Relaxed structures from a DFT study of interstitial Mg in Al8SbAs7 (F-43m)

They can include metastable forms and reference structures, such as a clean host or a free molecule. Learned potentials proposed many of the starting structures, and made any amorphous part.

A periodic cell (Al32As28MgSb4, charge +2), relaxed in r2SCAN with forces of up to 0.13 eV/Å left:
65
Lattice="0 11.485 0 -11.485 0 0 0 0 11.485" pbc="T T T"
As -2.922 2.901 0.011
Sb -5.752 5.737 0.017
As -0.002 5.765 0.001
As -8.616 8.597 0.023
As -2.903 8.606 0.001
As -5.787 11.469 0.004
Al -10.071 7.181 1.447
Al -4.471 1.434 1.465
Mg -1.473 1.435 1.469
Al -9.929 1.485 1.498
Al -7.259 4.259 1.505
Al -1.46 4.448 1.458
Al -4.278 7.24 1.509
Al -1.506 9.915 1.502
Al -7.202 10.047 1.451
As -5.79 2.894 2.914
As -0.013 2.9 2.918
As -8.63 5.756 2.874
As -2.918 5.766 2.915
As -5.783 8.602 2.88
As -0.004 8.607 2.9
As -8.629 11.465 2.901
As -2.935 11.465 2.935
Al -7.264 1.485 4.275
Al -9.946 4.294 4.312
Al -4.347 4.321 4.344
Al -7.201 7.169 4.337
Al -1.511 7.24 4.275
Al -4.327 9.911 4.324
Al -10.071 10.045 4.339
Al -1.466 1.436 4.47
Sb -5.759 0.002 5.755
As -8.627 2.861 5.772
As -2.917 2.895 5.788
As -5.768 5.747 5.765
Sb -0.021 5.738 5.75
As -8.633 8.612 5.753
As -2.883 8.601 5.779
As -0.006 11.469 5.785
Al -10.07 1.432 7.194
Al -7.193 4.313 7.191
Al -10.005 7.222 7.239
Al -4.34 7.169 7.198
Al -7.245 9.98 7.243
Al -1.454 10.046 7.198
Al -4.277 1.484 7.262
Al -1.506 4.258 7.256
As -8.617 0.012 8.613
As -11.483 2.887 8.622
As -5.775 2.86 8.624
As -8.628 5.739 8.624
As -2.875 5.757 8.625
As -5.756 8.612 8.632
As -0.026 8.597 8.613
As -2.902 11.465 8.626
Al -1.501 1.486 9.926
Al -4.313 4.294 9.941
Al -9.917 9.899 9.915
Al -7.242 7.221 10.002
Al -7.198 1.431 10.067
Al -10.063 4.324 10.061
Al -1.45 7.18 10.069
Al -4.341 10.046 10.068
Sb -11.423 11.409 11.419
As -8.624 2.887 11.481

A periodic cell (Al32As28MgSb4), relaxed in r2SCAN with forces of up to 0.15 eV/Å left:
65
Lattice="0 11.485 0 -11.485 0 0 0 0 11.485" pbc="T T T"
Sb -11.478 0.007 0.007
As -5.729 0.008 0.014
Sb -5.892 5.589 0.029
As -11.473 5.753 0.014
Al -4.234 7.247 1.256
Al -4.262 1.439 1.425
Al -1.456 4.302 1.419
Al -10.042 7.219 1.425
Al -7.179 10.024 1.419
Al -9.966 1.515 1.512
Al -1.473 10.008 1.51
Al -7.904 3.576 2.114
As -0.054 2.867 2.843
Mg -5.903 5.576 2.777
As -2.922 5.758 2.84
As -5.724 8.559 2.839
As -8.614 11.427 2.843
As -0.001 8.611 2.877
As -2.869 11.479 2.878
As -5.589 2.859 2.975
As -8.622 5.889 2.976
Al -7.375 1.604 4.163
Al -9.882 4.109 4.168
Al -1.501 7.229 4.25
Al -1.419 1.418 4.307
Al -4.255 9.981 4.25
Al -10.063 10.061 4.306
Al -4.12 4.216 4.45
Al -7.267 7.36 4.447
Sb -5.812 0.03 5.656
Sb -11.454 5.672 5.657
As -5.734 5.748 5.719
As -2.862 8.62 5.742
As -11.467 0.013 5.75
As -2.77 2.816 5.846
As -8.61 2.872 5.846
As -8.666 8.709 5.846
Al -10.05 1.432 7.226
Al -4.281 1.442 7.208
Al -7.175 4.305 7.21
Al -10.04 7.201 7.209
Al -4.286 7.196 7.18
Al -1.425 10.057 7.165
Al -1.44 4.282 7.282
Al -7.198 10.041 7.28
As -8.601 0.01 8.643
As -11.47 2.881 8.645
As -5.715 2.863 8.597
As -8.617 5.766 8.596
As -2.875 5.755 8.629
As -5.726 8.607 8.629
As -0.002 8.611 8.594
As -2.872 11.479 8.594
Al -7.157 1.436 10.043
Al -1.491 1.482 9.983
Al -10.044 4.325 10.043
Al -4.257 4.252 10.006
Al -7.229 7.224 10.005
Al -1.408 7.177 10.037
Al -10 9.992 9.985
Al -4.304 10.072 10.038
As -8.639 2.843 11.393
As -2.81 8.67 11.43
As -2.861 2.872 11.465
As -8.609 8.62 11.464

A periodic cell (Al32As28MgSb4, charge +1, atomic moments summing to 0.2 μB), relaxed in r2SCAN:
65
Lattice="0 11.485 0 -11.485 0 0 0 0 11.485" pbc="T T T"
As -2.876 2.854 0.016
As -0.005 5.734 0.011
As -8.627 8.605 0.015
As -5.748 11.476 0.011
Sb -0.005 11.478 0.001
Al -4.312 1.417 1.441
Al -7.366 4.115 1.402
Al -1.437 4.287 1.43
Al -10.064 7.17 1.441
Al -4.145 7.335 1.371
Al -7.195 10.044 1.431
Al -10.012 1.47 1.507
Al -1.476 10.006 1.52
As -5.741 2.885 2.891
As -0.009 2.864 2.876
As -8.596 5.74 2.891
Mg -5.749 5.732 2.878
As -2.901 5.726 2.877
As -5.755 8.579 2.877
As -0.002 8.599 2.885
As -8.618 11.472 2.876
As -2.883 11.479 2.885
Al -1.413 1.394 4.311
Al -7.26 1.485 4.266
Al -9.996 4.221 4.266
Al -1.508 7.234 4.266
Al -4.247 9.972 4.266
Al -10.087 10.069 4.311
Al -4.195 4.163 4.442
Al -7.319 7.287 4.442
As -5.747 5.735 5.735
Sb -0.003 5.735 5.742
Sb -5.747 11.478 5.741
As -2.795 2.796 5.827
As -8.626 2.856 5.766
As -2.877 8.603 5.764
As -8.685 8.687 5.827
As -0.007 11.475 5.759
Al -10.065 1.416 7.196
Al -7.193 4.287 7.188
Al -4.309 7.172 7.199
Al -1.439 10.042 7.187
Al -4.263 1.457 7.267
Al -1.469 4.253 7.283
Al -10.024 7.218 7.268
Al -7.229 10.013 7.283
As -5.752 2.86 8.615
As -0.001 2.855 8.628
As -8.621 5.728 8.615
As -2.881 5.74 8.629
As -5.741 8.602 8.629
As -0.014 8.608 8.62
As -8.627 11.48 8.629
As -2.872 11.467 8.62
Al -7.175 1.394 10.029
Al -1.504 1.479 9.997
Al -4.237 4.21 9.987
Al -10.088 4.306 10.03
Al -7.271 7.244 9.986
Al -1.414 7.151 10.034
Al -10.003 9.978 9.997
Al -4.33 10.067 10.034
As -8.685 2.796 11.398
As -2.802 8.679 11.412
Sb -5.758 5.724 11.467

A periodic cell (Al32As28MgSb4, charge +2), relaxed in r2SCAN:
65
Lattice="0 11.485 0 -11.485 0 0 0 0 11.485" pbc="T T T"
As -5.751 0.015 0.012
Sb -0.006 0.008 0.008
As -8.619 2.874 0.014
As -2.879 2.879 0.015
Sb -5.733 5.731 0.023
As -0.016 5.753 0.017
As -8.646 8.645 0.045
As -2.875 8.621 0.008
Al -4.313 1.44 1.441
Al -1.442 4.309 1.443
Al -10.077 7.181 1.443
Al -7.182 10.077 1.438
Al -10.011 1.5 1.506
Al -7.246 4.252 1.502
Al -4.251 7.244 1.495
Al -1.5 10.008 1.5
As -8.612 0.012 2.877
As -2.874 0.017 2.875
As -5.75 2.876 2.872
As -0.013 2.88 2.882
As -8.641 5.742 2.859
As -2.871 5.758 2.872
As -5.735 8.645 2.852
As -0.007 8.62 2.876
Al -7.175 7.183 4.187
Al -4.243 10.004 4.244
Al -1.44 1.44 4.314
Al -7.24 1.502 4.254
Al -10.001 4.248 4.253
Al -4.257 4.261 4.258
Al -1.493 7.242 4.254
Al -10.113 10.117 4.262
Sb -5.724 0.024 5.726
As -8.64 2.855 5.743
As -5.717 5.72 5.718
Sb -0.017 5.732 5.737
As -8.646 8.648 5.733
As -2.851 8.645 5.736
As -0.011 0.015 5.752
As -2.871 2.876 5.752
Al -10.078 1.439 7.188
Al -4.252 1.502 7.243
Al -7.181 4.191 7.183
Al -1.5 4.253 7.246
Mg -7.175 7.174 7.172
Al -4.187 7.183 7.177
Al -7.249 10.134 7.25
Al -1.438 10.077 7.183
Al -10.127 7.252 7.259
As -8.649 0.041 8.649
As -2.875 0.013 8.614
As -5.741 2.855 8.643
As -0.013 2.874 8.619
As -2.859 5.741 8.642
As -5.732 8.646 8.646
As -0.044 8.647 8.65
As -8.652 5.725 8.654
Al -1.504 1.5 10.012
Al -4.251 4.248 10.004
Al -10.007 10.004 10.01
Al -7.187 1.439 10.078
Al -10.122 4.256 10.123
Al -7.254 7.25 10.128
Al -1.443 7.181 10.078
Al -4.263 10.117 10.113

A periodic cell (Al32As28MgSb4, charge +1, atomic moments summing to 0.2 μB), relaxed in r2SCAN:
65
Lattice="0 11.485 0 -11.485 0 0 0 0 11.485" pbc="T T T"
Sb -0.037 0.005 0.01
As -8.647 2.879 0.005
As -2.908 2.879 0.008
Sb -5.774 5.746 0.008
As -8.653 8.62 0.022
As -2.907 8.621 0.006
Al -10.217 7.059 1.327
Al -7.097 10.175 1.332
Al -10.037 1.512 1.499
Al -4.321 1.466 1.456
Al -7.265 4.248 1.498
Al -1.499 4.285 1.457
Al -4.276 7.234 1.5
Al -1.54 10.005 1.499
As -2.908 0.014 2.882
As -5.772 2.879 2.881
As -0.042 2.88 2.883
As -2.903 5.744 2.879
As -8.652 5.769 2.885
Mg -8.656 8.613 2.872
As -5.789 8.622 2.886
As -0.018 8.619 2.884
As -8.651 11.482 2.884
Al -7.265 1.512 4.27
Al -1.499 1.466 4.315
Al -10.037 4.245 4.272
Al -4.318 4.288 4.313
Al -1.539 7.231 4.272
Al -4.271 10.005 4.272
Al -7.097 7.064 4.443
Al -10.201 10.173 4.444
As -8.65 8.62 5.738
Sb -5.775 0.008 5.753
As -0.103 0.076 5.821
As -8.647 2.88 5.76
As -2.909 2.878 5.756
As -5.708 5.679 5.822
Sb -0.037 5.745 5.759
As -2.903 8.621 5.761
Al -10.082 1.466 7.216
Al -7.224 4.289 7.215
Al -4.322 7.19 7.215
Al -1.497 10.048 7.214
Al -4.284 1.499 7.251
Al -1.535 4.251 7.253
Al -10.037 7.232 7.259
Al -7.262 10.005 7.258
As -8.647 0.014 8.624
As -2.905 0.009 8.626
As -5.777 2.879 8.623
As -0.037 2.878 8.627
As -8.647 5.744 8.624
As -2.91 5.749 8.623
As -5.772 8.622 8.628
As -0.043 8.623 8.622
Al -7.223 1.465 10.037
Al -1.531 1.501 10.004
Al -10.081 4.287 10.038
Al -4.284 4.252 10
Al -7.266 7.232 9.995
Al -1.5 7.188 10.035
Al -10.037 10.005 9.99
Al -4.319 10.047 10.04
As -5.71 0.076 11.427
As -0.11 5.678 11.424

A periodic cell (Al32As28MgSb4), relaxed in r2SCAN:
65
Lattice="0 11.485 0 -11.485 0 0 0 0 11.485" pbc="T T T"
Al -4.414 1.302 1.315
Al -1.312 4.399 1.309
Al -10.01 7.192 1.435
Al -7.196 10.004 1.43
Al -9.962 1.476 1.483
Al -7.251 4.228 1.485
Al -4.24 7.238 1.483
Al -1.489 9.951 1.486
As -2.859 0.002 2.857
As -11.478 2.855 2.858
As -5.714 2.857 2.856
Mg -2.854 2.869 2.852
As -8.605 5.742 2.858
As -2.861 5.723 2.859
As -11.46 8.597 2.858
As -5.74 8.606 2.85
As -8.594 11.461 2.85
Al -7.242 1.479 4.236
Al -9.962 4.231 4.237
Al -1.484 7.238 4.238
Al -4.238 9.96 4.236
Al -7.2 7.197 4.282
Al -10.006 10.004 4.283
Al -1.32 1.3 4.413
Al -4.417 4.401 4.414
As -8.595 2.865 5.738
As -2.86 2.858 5.712
Sb -11.479 5.723 5.731
As -8.605 8.598 5.729
As -2.852 8.605 5.737
Sb -5.735 11.469 5.731
As -5.798 5.808 5.794
As -11.397 11.405 5.794
Al -10.005 1.43 7.195
Al -4.238 1.477 7.238
Al -1.487 4.229 7.247
Al -7.195 4.285 7.193
Al -9.979 7.221 7.225
Al -4.286 7.197 7.196
Al -7.234 9.967 7.231
Al -1.432 10.005 7.192
As -11.458 2.856 8.602
As -5.739 2.864 8.591
As -8.601 5.732 8.598
As -2.861 5.742 8.602
As -11.469 8.601 8.597
As -5.731 8.599 8.603
As -8.605 11.468 8.602
As -2.853 11.46 8.592
Al -7.198 1.43 10.002
Al -1.485 1.476 9.959
Al -4.241 4.233 9.96
Al -10.011 4.279 10.009
Al -7.228 7.221 9.976
Al -1.438 7.191 10.007
Al -9.981 9.973 9.978
Al -4.286 10.005 10.005
As -11.406 5.797 11.404
As -5.798 11.406 11.395
As -8.605 2.855 11.456
As -2.86 2.857 11.474
Sb -5.734 5.724 11.478
As -8.599 8.6 11.465
As -2.861 8.595 11.457
Sb -11.481 11.471 11.477

A periodic cell (Al32As28MgSb4, charge +2), relaxed in r2SCAN:
65
Lattice="0 11.485 0 -11.485 0 0 0 0 11.485" pbc="T T T"
As -8.66 2.867 0.031
As -2.868 2.873 0.034
Sb -5.785 5.735 0.041
As -0.016 5.727 0.011
As -8.644 8.582 0.021
As -2.873 8.569 0.032
Sb -0.009 11.442 0.039
As -5.804 11.422 0.06
Al -10.017 1.466 1.519
Al -7.267 4.228 1.523
Al -1.398 4.343 1.503
Al -10.079 7.148 1.462
Al -4.274 7.21 1.52
Al -7.262 9.964 1.518
Al -1.514 9.962 1.524
Al -4.338 1.405 1.581
As -0.019 2.846 2.89
As -5.775 2.867 2.915
As -8.634 5.728 2.891
As -2.895 5.722 2.891
As -5.764 8.582 2.899
As -0.014 8.594 2.89
As -8.644 11.463 2.901
As -2.876 11.453 2.916
Al -1.438 1.411 4.327
Al -7.262 1.467 4.272
Al -10.01 4.232 4.264
Al -4.331 4.303 4.327
Al -7.204 7.149 4.336
Al -1.509 7.218 4.263
Al -10.079 10.022 4.335
Al -4.275 9.963 4.271
As -2.858 2.883 5.724
Sb -0.006 5.737 5.748
Sb -5.784 11.441 5.749
As -8.635 2.847 5.758
As -5.755 5.727 5.758
As -8.635 8.593 5.756
As -2.894 8.592 5.758
As -0.015 11.472 5.758
Al -4.257 1.484 7.12
Al -7.247 4.341 7.138
Al -1.398 9.978 7.139
Al -10.069 1.412 7.179
Al -1.493 4.248 7.236
Al -4.33 7.159 7.179
Al -10.008 7.218 7.252
Al -7.267 9.961 7.255
As -11.467 2.882 8.6
As -5.777 2.873 8.609
As -8.634 5.721 8.634
As -2.859 5.759 8.598
As -5.776 8.569 8.616
As -0.019 8.592 8.636
As -2.867 11.448 8.607
As -8.658 11.453 8.616
Al -1.38 1.484 9.997
Al -4.257 4.361 9.997
Al -7.265 7.211 10.014
Al -10.015 9.962 10.015
Al -7.325 1.404 10.08
Mg -4.343 1.395 10.085
Al -10.071 4.304 10.071
Al -1.439 7.157 10.07
Al -4.336 9.9 10.078

A periodic cell (Al32As28MgSb4, charge +2), relaxed in r2SCAN:
65
Lattice="0 11.485 0 -11.485 0 0 0 0 11.485" pbc="T T T"
As -8.616 8.61 -0.001
As -8.688 2.948 0.058
As -2.795 8.541 0.057
Al -4.286 1.455 1.415
Al -1.424 4.318 1.421
Al -10.054 7.172 1.424
Al -7.191 10.036 1.422
Al -10.02 1.479 1.504
Al -7.219 4.285 1.501
Al -4.264 7.208 1.504
Al -1.458 10.009 1.5
As -5.727 2.877 2.85
As -2.866 0.014 2.852
As -0.001 2.88 2.857
As -2.861 5.742 2.856
As -8.61 5.756 2.859
As -11.471 8.618 2.856
As -5.745 8.62 2.857
As -8.607 11.483 2.857
Al -7.254 1.526 4.216
Al -9.987 4.256 4.229
Al -1.484 7.239 4.227
Al -4.216 9.972 4.217
Al -1.403 1.426 4.276
Al -4.316 4.341 4.274
Al -7.162 7.154 4.28
Al -10.073 10.065 4.28
As -11.479 0.007 5.738
Sb -5.73 0.011 5.695
As -8.611 2.883 5.726
As -2.793 2.951 5.653
As -5.736 5.748 5.738
Sb -11.478 5.75 5.715
As -8.677 8.551 5.665
As -2.858 8.615 5.725
Al -10.045 1.454 7.144
Al -4.13 1.607 7.097
Al -7.187 4.317 7.145
Al -4.287 7.181 7.143
Al -7.33 9.895 7.09
Al -1.425 10.04 7.143
Al -1.46 4.282 7.231
Al -10.013 7.214 7.237
As -8.579 0.009 8.605
As -2.893 -0.001 8.602
As -5.744 2.847 8.601
As -11.472 2.872 8.596
As -8.604 5.742 8.601
As -2.871 5.754 8.596
As -5.732 8.649 8.604
As -0.001 8.623 8.601
Mg -5.748 11.484 8.607
Al -1.49 1.518 9.987
Al -4.226 4.25 9.986
Al -10.078 4.341 10.031
Al -7.249 7.243 9.992
Al -1.403 7.15 10.031
Al -9.984 9.976 9.992
Al -7.298 1.566 10.181
Al -4.177 9.931 10.179
Sb -11.481 0.006 11.452
As -5.74 0.002 11.457
As -2.859 2.884 11.478
As -11.482 5.747 11.478
Sb -5.737 5.745 11.453

A periodic cell (Al32As28MgSb4), relaxed in r2SCAN:
65
Lattice="0 11.485 0 -11.485 0 0 0 0 11.485" pbc="T T T"
As -2.76 2.843 0.023
Sb -5.708 5.755 0.003
As -8.615 8.699 0.019
Al -4.267 1.447 1.392
Al -1.365 4.34 1.42
Al -10.011 7.194 1.392
Al -7.122 10.095 1.42
Al -9.95 1.511 1.462
Al -7.224 4.237 1.471
Al -4.193 7.267 1.481
Al -1.448 10.013 1.454
As -8.564 0.025 2.839
As -2.816 0.063 2.796
As -11.438 2.896 2.838
As -5.691 2.873 2.819
As -8.588 5.768 2.819
As -2.817 5.763 2.846
As -11.397 8.643 2.797
As -5.698 8.643 2.845
Al -7.186 1.502 4.215
Al -9.962 4.274 4.215
Al -1.388 7.275 4.162
Al -4.186 10.072 4.16
Al -1.384 1.455 4.27
Al -4.286 4.318 4.257
Al -7.143 7.176 4.256
Al -10.004 10.077 4.269
As -2.616 8.845 5.509
As -11.398 0.062 5.694
As -8.583 2.878 5.683
As -2.843 2.877 5.692
As -5.739 5.722 5.656
Sb -11.473 5.754 5.718
As -8.583 8.618 5.692
Sb -5.708 11.477 5.714
Mg -4.057 7.394 6.877
Al -9.996 1.461 7.129
Al -7.17 4.29 7.1
Al -1.327 10.132 7.118
Al -4.203 1.481 7.195
Al -1.473 4.241 7.207
Al -9.978 7.257 7.196
Al -7.216 9.986 7.206
Al -5.552 5.903 8.534
As -8.577 0.025 8.563
As -2.818 0 8.575
As -11.432 2.881 8.563
As -5.694 2.866 8.583
As -2.822 5.72 8.631
As -8.594 5.765 8.582
As -11.46 8.64 8.576
As -5.736 8.638 8.629
Al -1.432 1.494 9.945
Al -9.968 10.03 9.947
Al -7.137 1.425 10.019
Al -10.036 4.326 10.018
Al -1.388 7.184 10.032
Al -4.277 10.074 10.031
Al -4.141 4.166 10.059
Al -7.291 7.32 10.054
As -8.581 2.881 11.43
As -2.829 8.632 11.447
Sb -11.441 0.023 11.451
As -5.692 0.026 11.457
As -11.434 5.77 11.458

A periodic cell (Al64As56MgSb8), relaxed in r2SCAN with forces of up to 0.13 eV/Å left:
129
Lattice="-11.485 0 11.485 0 11.485 11.485 -11.485 11.485 0" pbc="T T T"
Sb -5.743 5.741 0.006
As -0.073 2.84 2.872
As -5.742 2.868 2.872
As -8.617 5.744 2.873
As -2.874 5.74 2.881
As -5.744 8.608 2.879
As -8.642 11.404 2.863
Al -4.312 4.309 4.312
Al -7.178 7.175 4.312
Al -10.067 10.02 4.318
Al -12.953 12.904 4.322
As -8.615 2.87 5.75
As -2.881 2.867 5.744
As -5.746 5.74 5.74
As -8.617 8.605 5.744
As -2.874 8.617 5.742
As -11.489 11.479 5.742
As -14.359 8.611 5.756
As -8.644 14.336 5.874
Al -7.173 4.313 7.177
Al -10 7.235 7.229
Al -4.312 7.179 7.167
Al -7.228 10.014 7.206
Al -12.912 10.057 7.178
Al -10.084 12.892 7.231
Al -15.732 12.968 7.228
Al -12.967 15.744 7.215
As -11.465 2.869 8.642
As -5.734 2.867 8.6
As -14.36 5.748 8.628
As -8.615 5.747 8.606
As -2.865 5.75 8.596
As -17.215 8.605 8.625
As -11.498 8.604 8.616
As -5.741 8.626 8.592
As -20.096 11.502 8.639
As -14.362 11.467 8.614
As -8.613 11.47 8.626
As -11.5 14.358 8.628
As -5.743 14.351 8.622
As -8.618 17.226 8.622
Al -7.22 7.244 9.985
Al -9.998 9.984 9.989
Al -4.326 10.072 10.024
Al -18.63 12.921 10.046
Al -12.988 12.974 9.985
Al -15.728 15.749 9.984
Al -12.9 18.649 10.025
Al -10.043 4.331 10.056
Al -12.911 7.175 10.073
Al -15.79 10.054 10.07
Al -7.185 12.913 10.056
Al -10.06 15.789 10.057
As -8.599 2.869 11.407
As -2.8 8.687 11.413
As -11.478 5.736 11.511
Sb -5.835 5.651 11.471
As -14.354 8.611 11.492
As -8.612 8.614 11.478
Sb -22.935 11.515 11.51
As -17.226 11.486 11.505
Sb -11.494 11.478 11.485
As -5.748 11.479 11.491
As -2.875 14.348 11.489
As -14.354 14.358 11.476
As -8.618 14.353 11.483
As -11.492 17.223 11.492
As -8.619 20.092 11.487
Al -15.697 18.759 12.741
Al -12.938 4.305 12.931
Al -10.049 7.207 12.91
Al -18.662 10.03 12.925
Al -7.187 10.043 12.909
Al -15.758 12.92 12.902
Al -4.316 12.914 12.918
Al -12.931 15.786 12.911
Al -10.056 18.657 12.918
Al -15.733 7.235 12.991
Al -12.981 9.988 12.995
Al -21.43 13.023 13.031
Al -9.997 12.976 12.974
Al -7.241 15.731 12.981
Al -12.951 21.505 12.983
Al -19.434 15.02 13.649
Mg -17.413 17.044 14.181
As -14.422 17.234 14.328
As -17.223 20.033 14.324
As -8.614 5.865 14.445
As -11.482 8.611 14.371
As -14.357 11.488 14.37
As -8.613 11.476 14.355
As -2.89 11.469 14.357
As -17.101 14.358 14.424
As -11.494 14.358 14.355
As -11.501 20.079 14.357
Al -18.901 13.097 15.646
Al -7.238 12.979 15.734
Al -21.374 15.569 15.66
Al -9.991 15.732 15.734
Al -13.015 18.723 15.722
Al -15.732 21.44 15.721
Al -12.965 7.214 15.758
Al -15.761 10.011 15.754
Al -10.071 10.075 15.79
Al -12.894 12.898 15.792
Al -15.639 15.707 15.932
Al -18.745 18.818 15.932
Sb -17.321 11.558 17.136
As -11.48 11.488 17.243
Sb -22.912 17.144 17.153
As -17.235 17.219 17.199
Sb -11.505 17.228 17.21
Sb -17.226 22.949 17.209
As -8.674 8.695 17.32
As -14.275 14.29 17.322
Al -12.925 10.047 18.658
Al -15.786 12.932 18.715
Al -10.045 12.924 18.673
Al -18.674 15.785 18.693
Al -21.521 18.676 18.718
Al -15.787 18.664 18.662
Al -12.941 15.748 18.773
Al -18.704 21.51 18.772
As -11.487 8.611 20.09
As -14.361 11.484 20.09
Al -12.974 12.966 21.488
Al -15.735 15.726 21.485
Al -18.727 18.719 21.482
Al -21.485 21.478 21.484

A periodic cell (Al32As28MgSb4, charge +2), relaxed in r2SCAN:
65
Lattice="0 11.485 0 -11.485 0 0 0 0 11.485" pbc="T T T"
As -2.874 2.855 0.01
As -0.007 5.734 0.019
As -8.626 8.608 0.009
As -5.748 11.475 0.018
Al -4.301 1.42 1.427
Al -7.342 4.139 1.382
Al -1.438 4.282 1.423
Al -10.06 7.18 1.426
Al -4.142 7.339 1.367
Al -7.199 10.043 1.423
Al -10.023 1.459 1.518
Al -1.471 10.01 1.513
As -5.745 2.887 2.887
As -0.014 2.865 2.881
As -8.594 5.736 2.887
Mg -5.743 5.739 2.883
As -2.909 5.725 2.88
As -5.756 8.573 2.88
As -0.002 8.598 2.879
As -8.617 11.467 2.881
As -2.883 11.479 2.879
Al -1.415 1.392 4.312
Al -7.265 1.484 4.274
Al -9.997 4.216 4.274
Al -1.507 7.242 4.268
Al -4.24 9.975 4.269
Al -10.089 10.066 4.312
Al -4.195 4.17 4.461
Al -7.311 7.287 4.46
As -5.752 5.731 5.74
Sb -0.009 5.732 5.734
Sb -5.749 11.475 5.734
As -2.808 2.784 5.822
As -8.631 2.85 5.767
As -2.873 8.608 5.76
As -8.698 8.674 5.823
As -0.008 11.473 5.759
Al -10.068 1.413 7.193
Al -7.204 4.277 7.186
Al -4.299 7.182 7.185
Al -1.437 10.044 7.186
Al -4.275 1.451 7.269
Al -1.47 4.249 7.269
Al -10.03 7.205 7.269
Al -7.232 10.011 7.268
As -5.758 2.861 8.622
As 0.001 2.858 8.627
As -8.619 5.723 8.622
As -2.879 5.738 8.619
As -5.743 8.601 8.62
As -0.013 8.607 8.621
As -8.623 11.482 8.627
As -2.874 11.468 8.621
Al -7.175 1.397 10.047
Al -1.501 1.481 9.995
Al -4.23 4.211 9.985
Al -10.084 4.307 10.047
Al -7.269 7.25 9.986
Al -1.413 7.152 10.039
Al -10.001 9.982 9.996
Al -4.329 10.068 10.039
As -8.685 2.797 11.434
As -2.801 8.68 11.415
Sb -5.744 5.736 11.463
Sb -0.004 11.481 11.481

A periodic cell (Al64As56MgSb8, charge +1, atomic moments summing to 0.2 μB), relaxed in r2SCAN:
129
Lattice="-11.485 0 11.485 0 11.485 11.485 -11.485 11.485 0" pbc="T T T"
As -2.876 2.874 0.012
Sb -5.745 5.741 0.002
As -8.61 8.608 0.011
As -5.737 2.869 2.868
As -0.005 2.874 2.871
As -8.616 5.748 2.868
As -2.871 5.736 2.869
As -5.749 8.614 2.869
As -8.611 11.478 2.871
Al -4.312 4.311 4.305
Al -7.175 7.174 4.305
Al -10.059 10.057 4.313
Al -12.916 12.914 4.313
As -8.609 2.873 5.743
As -2.872 2.868 5.729
As -5.744 5.741 5.736
As -8.616 8.613 5.73
As -2.876 8.607 5.746
As -11.487 11.484 5.744
As -14.357 8.611 5.753
As -8.613 14.355 5.757
Al -7.171 4.314 7.167
Al -9.997 7.246 7.227
Al -4.315 7.169 7.17
Al -7.248 9.996 7.228
Al -12.915 10.058 7.176
Al -10.06 12.915 7.178
Al -15.725 12.974 7.228
Al -12.976 15.723 7.228
As -8.622 0.009 8.618
As -11.477 2.862 8.617
As -5.745 2.868 8.603
As -14.36 5.749 8.62
As -8.617 5.738 8.604
As -2.87 5.741 8.602
As -17.22 8.611 8.62
As -11.492 8.615 8.61
As -5.742 8.614 8.604
As -0.01 8.621 8.619
As -14.356 11.478 8.61
As -8.616 11.49 8.609
As -2.864 11.475 8.618
As -11.48 14.354 8.61
As -5.752 14.358 8.621
As -8.613 17.214 8.623
Al -10.077 4.331 10.026
Al -7.265 7.265 9.967
Al -9.997 9.998 9.98
Al -4.33 10.076 10.022
Al -18.638 12.892 10.021
Al -12.977 12.977 9.978
Al -15.706 15.706 9.966
Al -12.889 18.639 10.016
Al -12.916 7.186 10.053
Al -15.786 10.055 10.051
Al -7.184 12.915 10.053
Al -10.057 15.788 10.05
As -8.681 2.797 11.399
As -2.8 8.674 11.39
As -11.483 5.744 11.487
Sb -5.743 5.743 11.451
As -14.356 8.612 11.482
As -8.62 8.619 11.486
As -17.222 11.485 11.486
Sb -11.488 11.486 11.48
As -5.745 11.479 11.487
As -14.352 14.351 11.488
As -8.614 14.354 11.48
As -11.488 17.22 11.484
Al -12.918 4.314 12.919
Al -10.057 7.191 12.906
Al -18.656 10.054 12.917
Al -7.187 10.055 12.909
Al -15.782 12.913 12.907
Al -4.315 12.916 12.918
Al -18.833 15.626 12.853
Al -12.913 15.786 12.907
Al -10.056 18.655 12.915
Al -15.622 18.837 12.857
Al -15.734 7.237 12.981
Al -12.978 9.991 12.974
Al -21.498 12.958 12.996
Al -9.991 12.978 12.973
Al -7.24 15.732 12.981
Al -12.964 21.492 12.992
As -11.478 8.61 14.357
As -14.359 11.488 14.356
As -8.612 11.475 14.355
As -2.876 11.486 14.354
As -17.224 14.378 14.356
As -11.49 14.357 14.354
As -20.07 17.232 14.356
Mg -17.227 17.234 14.35
As -14.382 17.219 14.357
As -17.234 20.065 14.358
As -11.483 20.094 14.353
Al -12.982 7.233 15.73
Al -15.735 9.986 15.73
Al -18.74 12.98 15.742
Al -7.235 12.981 15.727
Al -21.473 15.717 15.742
Al -9.986 15.734 15.727
Al -12.982 18.737 15.738
Al -15.719 21.472 15.738
Al -10.078 10.078 15.78
Al -12.89 12.892 15.776
Al -15.673 15.674 15.923
Al -18.793 18.798 15.924
Sb -11.478 5.741 17.221
Sb -17.228 11.488 17.22
As -11.486 11.484 17.234
Sb -5.745 11.476 17.219
As -17.232 17.229 17.215
Sb -11.492 17.224 17.218
As -8.698 8.687 17.317
As -14.284 14.277 17.304
Al -12.923 10.046 18.656
Al -10.047 12.924 18.653
Al -18.673 15.788 18.677
Al -15.787 18.674 18.673
Al -15.753 12.953 18.76
Al -12.956 15.751 18.756
Al -21.506 18.704 18.768
Al -18.708 21.501 18.76
Al -12.988 12.987 21.482
Al -15.735 15.733 21.48
Al -18.723 18.72 21.476
Al -21.468 21.467 21.479
Sb -11.486 11.482 22.96
